First-principles data

Formula, Symmetry, System, Method, Result
Hf2Ir3Ni3, "Pmmm, orthorhombic", -, PBEsol+DMFT, largest lasting moment of a d shell in the paramagnet 0.148 μB; largest instantaneous moment of a d shell 1.045 μB; mass enhancement of the quasiparticles 1.305
MgZrCo2Ni2, "P-4m2, tetragonal", 2:2 superlattice, PBEsol+DMFT, largest lasting moment of a d shell in the paramagnet 0.348 μB; largest instantaneous moment of a d shell 1.458 μB; mass enhancement of the quasiparticles 1.530
nickel(IV) oxide, -, "isolated sheet, two stacked monolayers, same orientation, oxygen above deeper-lying oxygen", PBEsol+DMFT, largest lasting moment of a d shell in the paramagnet 0.000 μB; largest instantaneous moment of a d shell 1.190 μB
Mg4Co2Zn3Cd3, R-3m, 1 + 1 superlattice, PBEsol+DMFT, largest lasting moment of a d shell in the paramagnet 0.357 μB; largest instantaneous moment of a d shell 1.370 μB; mass enhancement of the quasiparticles 1.473
Ti3Ge, "Pm-3n, cubic", -, PBEsol+DMFT, largest lasting moment of a d shell in the paramagnet 0.280 μB; largest instantaneous moment of a d shell 1.671 μB; mass enhancement of the quasiparticles 1.292
Co4LiGaGe2, "P4/nmm, tetragonal", 2:2 superlattice, PBEsol+DMFT, largest lasting moment of a d shell in the paramagnet 0.249 μB; largest instantaneous moment of a d shell 1.365 μB; mass enhancement of the quasiparticles 1.495
Mo3MnInSnC2, "P3m1, trigonal", 1:1 superlattice, PBEsol+DMFT, largest lasting moment of a d shell in the paramagnet 0.823 μB; largest instantaneous moment of a d shell 2.096 μB; mass enhancement of the quasiparticles 1.460
titanium tin carbide MAX phase, -, -, PBEsol+DMFT, largest lasting moment of a d shell in the paramagnet 0.064 μB; largest instantaneous moment of a d shell 1.573 μB; mass enhancement of the quasiparticles 1.113
Fe4RbKSe4, "P4/nmm, tetragonal", 2:2 superlattice, PBEsol+DMFT, largest lasting moment of a d shell in the paramagnet 2.655 μB; largest instantaneous moment of a d shell 2.842 μB
chromium(III) nitride, "Pnma, orthorhombic", -, PBEsol+DMFT, largest lasting moment of a d shell in the paramagnet 0.311 μB; largest instantaneous moment of a d shell 1.879 μB; mass enhancement of the quasiparticles 1.453
Ni3GaTe2, -, "isolated sheet, 180°-twisted bilayer, Te-on-Te stacking", PBEsol+DMFT, largest lasting moment of a d shell in the paramagnet 0.087 μB; largest instantaneous moment of a d shell 0.998 μB; mass enhancement of the quasiparticles 1.311
HfV2P, "Cmcm, orthorhombic", -, PBEsol+DMFT, largest lasting moment of a d shell in the paramagnet 0.167 μB; largest instantaneous moment of a d shell 1.857 μB; mass enhancement of the quasiparticles 1.229
Ir2Co3Ni3, "Pmn21, orthorhombic", 2:2 superlattice, PBEsol+DMFT, largest lasting moment of a d shell in the paramagnet 0.887 μB; largest instantaneous moment of a d shell 1.664 μB; mass enhancement of the quasiparticles 2.053
NbVSe4, "R3m, rhombohedral", 1:1 superlattice, PBEsol+DMFT, largest lasting moment of a d shell in the paramagnet 0.681 μB; largest instantaneous moment of a d shell 1.913 μB; mass enhancement of the quasiparticles 1.524
titanium(III) nitride, "P-62m, hexagonal", -, PBEsol+DMFT, largest lasting moment of a d shell in the paramagnet 0.189 μB; largest instantaneous moment of a d shell 1.458 μB; mass enhancement of the quasiparticles 1.189
TiPt4, R-3m, -, PBEsol+DMFT, largest lasting moment of a d shell in the paramagnet 0.133 μB; largest instantaneous moment of a d shell 1.607 μB; mass enhancement of the quasiparticles 1.045
BaCoRhP2, "I-4m2, tetragonal", -, PBEsol+DMFT, largest lasting moment of a d shell in the paramagnet 0.294 μB; largest instantaneous moment of a d shell 1.433 μB; mass enhancement of the quasiparticles 1.266
Hf2Ta2WRu, "P4/mmm, tetragonal", 1:1 superlattice, PBEsol+DMFT, largest lasting moment of a d shell in the paramagnet 0.040 μB; largest instantaneous moment of a d shell 1.459 μB; mass enhancement of the quasiparticles 1.011
Co2Al2SiGe, "P4/nmm, tetragonal", 2:2 superlattice, PBEsol+DMFT, largest lasting moment of a d shell in the paramagnet 0.227 μB; largest instantaneous moment of a d shell 1.351 μB; mass enhancement of the quasiparticles 1.371
Co5Cu, P-6m2, -, PBEsol+DMFT, largest lasting moment of a d shell in the paramagnet 0.746 μB; largest instantaneous moment of a d shell 1.597 μB; mass enhancement of the quasiparticles 2.037
NiIrGe2, "Pmc21, orthorhombic", 1:1 superlattice, PBEsol+DMFT, largest lasting moment of a d shell in the paramagnet 0.012 μB; largest instantaneous moment of a d shell 0.989 μB; mass enhancement of the quasiparticles 1.078
MnCu4ZnGa2, P4/mmm, -, PBEsol+DMFT, largest lasting moment of a d shell in the paramagnet 3.174 μB; largest instantaneous moment of a d shell 3.379 μB
FeCoC, "P21212, orthorhombic", 2:2 superlattice, PBEsol+DMFT, largest lasting moment of a d shell in the paramagnet 0.817 μB; largest instantaneous moment of a d shell 1.898 μB; mass enhancement of the quasiparticles 1.899
ZrMnCoSn, "F-43m, cubic", -, PBEsol+DMFT, largest lasting moment of a d shell in the paramagnet 1.498 μB; largest instantaneous moment of a d shell 2.322 μB; mass enhancement of the quasiparticles 2.255
CV2, P-3m1, -, PBEsol+DMFT, largest lasting moment of a d shell in the paramagnet 0.089 μB; largest instantaneous moment of a d shell 1.770 μB; mass enhancement of the quasiparticles 1.205
HfTiV4Mo2N4, Pmm2, 1 + 1 superlattice, PBEsol+DMFT, largest lasting moment of a d shell in the paramagnet 0.325 μB; largest instantaneous moment of a d shell 1.855 μB; mass enhancement of the quasiparticles 1.306
Mo2SiP, "Pmc21, orthorhombic", 1:1 superlattice, PBEsol+DMFT, largest lasting moment of a d shell in the paramagnet 0.138 μB; largest instantaneous moment of a d shell 1.755 μB; mass enhancement of the quasiparticles 1.135
HfVTe4, P-3m1, 2 + 2 superlattice, PBEsol+DMFT, largest lasting moment of a d shell in the paramagnet 1.669 μB; largest instantaneous moment of a d shell 2.366 μB; mass enhancement of the quasiparticles 2.621
Rh6CoNi, "Pmma, orthorhombic", 2:2 superlattice, PBEsol+DMFT, largest lasting moment of a d shell in the paramagnet 0.970 μB; largest instantaneous moment of a d shell 1.751 μB; mass enhancement of the quasiparticles 1.573
CrHfCN, "I-4m2, tetragonal", 1:1 superlattice, PBEsol+DMFT, largest lasting moment of a d shell in the paramagnet 2.558 μB; largest instantaneous moment of a d shell 2.902 μB
Ni4GeSi, "P4/mmm, tetragonal", -, PBEsol+DMFT, largest lasting moment of a d shell in the paramagnet 0.046 μB; largest instantaneous moment of a d shell 0.987 μB; mass enhancement of the quasiparticles 1.224
Ir2Co2SiGe, "P4mm, tetragonal", 1:1 superlattice, PBEsol+DMFT, largest lasting moment of a d shell in the paramagnet 0.407 μB; largest instantaneous moment of a d shell 1.451 μB; mass enhancement of the quasiparticles 1.423